Calculated properties

crystal; space group; system; theory; remark; result
Ti2TaMo3; P4mm; (110) surface, 8.9 Å film; DFT (PBEsol); -; density of states within about 0.2 eV of the Fermi level 1.014 states/eV per atom
PdLaGe2Si; -; film with its surfaces parallel to the (100) planes, about 11 Å thick (on the ordered crystal's own axes), with Y for the outermost La; HSE06 hybrid DFT; -; density of states within about 0.2 eV of the Fermi level 0.231 states/eV per atom
CoCdOS; -; film with its surfaces parallel to the (100) planes, about 11 Å thick (on the ordered crystal's own axes), with Pb for the outermost Cd; r2SCAN meta-GGA; doubtful: the cells may differ in a second way, such as a distortion that only some of them made, so their differences needn't come from the stated change; "density of states within about 0.2 eV of the Fermi level 0.162 states/eV per atom; spin polarisation near the Fermi level -4.42 %; largest spin moment on one atom 2.431 μB"
Ga2Ti2Hf; P4/mbm; (100) slab, 7.2 Å film; HISS; -; density of states within about 0.2 eV of the Fermi level 0.718 states/eV per atom
AgPdSc; Cmcm; (001) slab, 10.7 Å film; MS-B86bl; -; density of states within about 0.2 eV of the Fermi level 0.561 states/eV per atom
Al4Cu2Ni3Pt; P3m1; (11-20) slab, 6.0 Å film; r2SCAN+rVV10; -; density of states within about 0.2 eV of the Fermi level 0.511 states/eV per atom
Zn2RhBa; R3m; (11-20) slab, 4.4 Å film; SG4; -; density of states within about 0.2 eV of the Fermi level 0.395 states/eV per atom
AgBaSi; P2_13; (001) slab, 13.6 Å film; r2SCAN meta-GGA; -; density of states within about 0.2 eV of the Fermi level 0.541 states/eV per atom
Pd12Mo; Im-3; (001) slab, 11.0 Å film; TM; -; density of states within about 0.2 eV of the Fermi level 1.114 states/eV per atom
AgScAs2; -; film with its surfaces parallel to the (101) planes, about 11 Å thick (on the ordered crystal's own axes), with Pd for the outermost Ag; HSE06 hybrid DFT; -; density of states within about 0.2 eV of the Fermi level 0.350 states/eV per atom
Sn2InPdBa; I4mm; (100) slab, 7.3 Å film; HISS; doubtful; density of states within about 0.2 eV of the Fermi level 0.392 states/eV per atom
GaFeMnV; F-43m; (110) slab, 8.0 Å film; BEEF-vdW; doubtful; "density of states within about 0.2 eV of the Fermi level 0.920 states/eV per atom; spin polarisation near the Fermi level -30.45 %; largest spin moment on one atom 3.502 μB"
In3NiPd; P-3m1; (10-10) slab, 15.4 Å film; r2SCAN meta-GGA; -; density of states within about 0.2 eV of the Fermi level 0.383 states/eV per atom
SnInSc4C2; P-6m2; (11-20) slab, 5.0 Å film; DFT (PBEsol); doubtful; density of states within about 0.2 eV of the Fermi level 0.367 states/eV per atom
GaPdSc; P-62m; (10-10) slab, 12.6 Å film; DFT (PBEsol); -; density of states within about 0.2 eV of the Fermi level 0.691 states/eV per atom
Sn6In5; C2/m; (110) slab, 16.2 Å film; DFT-LDA; -; density of states within about 0.2 eV of the Fermi level 0.482 states/eV per atom
Rh2BaB2; I4/mmm; (101) slab, 7.3 Å film; rev-vdW-DF2; doubtful; density of states within about 0.2 eV of the Fermi level 0.377 states/eV per atom
Ti3Ru; P4/mmm; (110) surface, 6.4 Å film; r2SCAN+SOC; -; density of states within about 0.2 eV of the Fermi level 1.035 states/eV per atom
Cu3Ag; -; film with its surfaces parallel to the (110) planes, about 8 Å thick ({100} on the underlying cubic axes), with Pt for the outermost Ag; r2SCAN meta-GGA; doubtful; density of states within about 0.2 eV of the Fermi level 0.269 states/eV per atom
InLa8Mg2; C2/m; (001) slab, 22.8 Å film; HSE06 hybrid DFT; -; density of states within about 0.2 eV of the Fermi level 0.888 states/eV per atom
InAg2Au; I-4m2; (100) slab, 4.2 Å film; r2SCAN meta-GGA; doubtful; density of states within about 0.2 eV of the Fermi level 0.292 states/eV per atom
AlAuCaSr; Amm2; (010) slab, 4.4 Å film; r2SCAN meta-GGA; doubtful; density of states within about 0.2 eV of the Fermi level 0.639 states/eV per atom
Cu5Ge; C2/m; (100) slab, 3.8 Å film; HSE12s; -; density of states within about 0.2 eV of the Fermi level 0.225 states/eV per atom
VTa2Si2; P4/mbm; (100) slab, 12.9 Å film; r2SCAN meta-GGA; -; density of states within about 0.2 eV of the Fermi level 0.604 states/eV per atom
ZrSc4; I4/m; -; r2SCAN meta-GGA; -; density of states within about 0.2 eV of the Fermi level 1.375 states/eV per atom
Ru2CoAl3; P4/nmm; (100) surface, 4.1 Å film; PBEsol+SOC; -; "density of states within about 0.2 eV of the Fermi level 1.314 states/eV per atom; largest spin moment on one atom 1.117 μB; largest orbital moment on one atom, in size 0.129 μB"
InPd; -; film with its surfaces parallel to the (001) planes, about 10 Å thick; DFT (PBEsol); -; density of states within about 0.2 eV of the Fermi level 0.345 states/eV per atom
CuNiYMg; F-43m; (110) slab, 4.6 Å film; DFT (PBEsol); doubtful: the k-mesh, or the interpolation on it, may be too coarse; density of states within about 0.2 eV of the Fermi level 0.751 states/eV per atom
NbTa2HfC4; R3m; (11-20) slab, 7.9 Å film; DFT (PBEsol); -; density of states within about 0.2 eV of the Fermi level 0.348 states/eV per atom
Ag3Au2; -; film with its surfaces parallel to the (0001) planes, about 12 Å thick ({111} on the underlying cubic axes), with Li for the outermost Ag; HSE06 hybrid DFT; -; density of states within about 0.2 eV of the Fermi level 0.309 states/eV per atom
TiNb3Ga2; Cmmm; (100) surface, 10.7 Å film; vdW-DF2; -; density of states within about 0.2 eV of the Fermi level 0.894 states/eV per atom
Bi2Pd5Sr; -; film with its surfaces parallel to the (001) planes, about 12 Å thick (on the ordered crystal's own axes), with Pb for the outermost Bi; SCAN+rVV10; -; density of states within about 0.2 eV of the Fermi level 0.789 states/eV per atom